Calculated properties

Task: estimate the DFT (LDA) result for AlGa4P5 (Imm2, no. 44).
Answer: calculated E_g 1.57 eV